Calculated properties

formula, space group, theory, bulk modulus K [GPa]
NaSr2Y2Os6Si6, I4/mmm, r²SCAN, 53
Fe3Ir2, C2/m, r²SCAN, 223